First-principles data

r2SCAN meta-GGA predicts that Bi replacing Hf (Bi$_{Hf}$) in monoclinic HfO$_2$ (total magnetic moment 1 μB for q = 0 and 0 μB for q = -1) (remark: one charge is never the lowest (negative U); the host also self-traps holes; such energies were too low in their lab check) has a vertical emission energy if radiative (hole capture at charge -1) of 0.55 eV and a vertical photoionization energy (hole release from charge 0) of 2.17 eV.
HISS gives a Fe interstitial defect (Fe$_{i}$) in α-quartz SiO$_2$ (total magnetic moment 4 μB for q = +2 and 3 μB for q = +1) (remark: such values missed their lab check) a vertical emission energy if radiative (electron capture at charge +2) of 3.33 eV, a vertical photoionization energy (electron release from charge +1) of 5.67 eV, a vertical emission energy if radiative (hole capture at charge +1) of 3.31 eV and a vertical photoionization energy (hole release from charge +2) of 5.65 eV.
DD-r²SCAN predicts that a vacancy of Ga next to interstitial H in wurtzite GaN [P63mc] (net spin 1 μB at charge -1 and 0 μB at charge -2) (remark: such values missed their lab check) has a vertical emission energy if radiative (electron capture at charge -1) of 0.97 eV, a vertical photoionization energy (electron release from charge -2) of 2.26 eV, a vertical emission energy if radiative (hole capture at charge -2) of 1.43 eV and a vertical photoionization energy (hole release from charge -1) of 2.72 eV.
HSE06 hybrid DFT gives interstitial Ir in 4H-SiC [P63mc] (net spin 1 μB at charge +2 and 0 μB at charge +1, in a metastable form at charge +1) (remark: one charge is never the lowest (negative U); a lower electronic state was found; such energies were too low in their lab check) a vertical emission energy if radiative (electron capture at charge +2) of 0.88 eV, a vertical photoionization energy (electron release from charge +1) of 2.29 eV, a vertical emission energy if radiative (hole capture at charge +1) of 0.85 eV and a vertical photoionization energy (hole release from charge +2) of 2.27 eV.
HSE06 hybrid DFT gives O replacing N (O$_{N}$) in β-Si$_3$N$_4$ (N sublattice position coordinated by 3 Si atoms, mean separation 1.73 Å, total spin magnetization 1 μB (charge state 0), 0 μB (charge state -1)) (remark: one charge is never the lowest (negative U); such energies were too low in their lab check) a vertical emission energy if radiative (electron capture at charge 0) of 0.74 eV, a vertical photoionization energy (electron release from charge -1) of 3.28 eV, a vertical emission energy if radiative (hole capture at charge -1) of 2.49 eV and a vertical photoionization energy (hole release from charge 0) of 5.03 eV.
HISS gives Co on a lattice site (Co$_{Si}$) in Si (total magnetic moment 2 μB for q = -1 and 3 μB for q = -2) (remark: such values missed their lab check) a vertical emission energy if radiative (electron capture at charge -1) of 0.26 eV, a vertical photoionization energy (electron release from charge -2) of 0.48 eV, a vertical emission energy if radiative (hole capture at charge -2) of 0.94 eV and a vertical photoionization energy (hole release from charge -1) of 1.17 eV.
HSE06 hybrid DFT predicts that a vacancy of O in HfSiO4 [I41/amd] (net spin 1 μB at charge +1 and 0 μB at charge 0) (remark: one charge is never the lowest (negative U); such energies were too low in their lab check) has a vertical emission energy if radiative (electron capture at charge +1) of 2.72 eV, a vertical photoionization energy (electron release from charge 0) of 5.65 eV, a vertical emission energy if radiative (hole capture at charge 0) of 1.60 eV and a vertical photoionization energy (hole release from charge +1) of 4.52 eV.
r2SCAN meta-GGA gives Re replacing Zr (Re$_{Zr}$) in baddeleyite (ZrO$_2$) (total magnetic moment 0 μB for q = +3 and 1 μB for q = +2) (remark: the host also self-traps holes; such energies were too low in their lab check) a vertical emission energy if radiative (hole capture at charge +2) of 0.19 eV and a vertical photoionization energy (hole release from charge +3) of 1.75 eV.
r2SCAN meta-GGA predicts that the vacancy-F pair (V$_{Si}$–F$_{i}$) in zinc-blende SiGe (alloy with ordered site occupancy, spin-only moment 1 μ_B at charge state 0, 2 μ_B at charge state -1) (remark: the same atoms are lower as another defect; the spin is unsure; such energies were too low in their lab check) has a vertical emission energy if radiative (electron capture at charge 0) of 0.26 eV, a vertical photoionization energy (electron release from charge -1) of 0.44 eV, a vertical emission energy if radiative (hole capture at charge -1) of 0.34 eV and a vertical photoionization energy (hole release from charge 0) of 0.51 eV.
HSE06 hybrid DFT gives a Co interstitial defect (Co$_{i}$) in alpha-Al$_2$O$_3$ [No. 167] (total magnetic moment 3 μB for q = +2 and 2 μB for q = +1) (remark: such energies were too low in their lab check) a vertical emission energy if radiative (electron capture at charge +2) of 3.29 eV, a vertical photoionization energy (electron release from charge +1) of 5.78 eV, a vertical emission energy if radiative (hole capture at charge +1) of 2.33 eV and a vertical photoionization energy (hole release from charge +2) of 4.83 eV.
HSE06 hybrid DFT gives Pt replacing Hf (Pt$_{Hf}$) in monoclinic HfZrO$_4$ [No. 7] (total magnetic moment 1 μB for q = -3 and 0 μB for q = -4) (remark: it has rearranged away from the named sites; one charge is never the lowest (negative U); the host also self-traps holes; such energies were too low in their lab check) a vertical emission energy if radiative (hole capture at charge -4) of 2.24 eV and a vertical photoionization energy (hole release from charge -3) of 5.25 eV.
DD-r²SCAN predicts that an O self-interstitial (O$_{i}$) in bixbyite In$_2$O$_3$ [No. 206] (total magnetic moment 1 μB for q = +1 and 0 μB for q = 0) (remark: such values missed their lab check) has a vertical emission energy if radiative (electron capture at charge +1) of 0.48 eV and a vertical photoionization energy (electron release from charge 0) of 3.31 eV.